Simulation summary

Task: estimate the DFT (PBEsol) result for Ti₅NbIr₆ (space group Immm).
Answer: lowest zone-centre optic mode frequency (negative when imaginary) 64.10 cm-1

Task: estimate the hybrid DFT (HSE06) result for Cd₄ZnSTe₄ (space group C2).
Answer: calculated electronic band gap 1.47 eV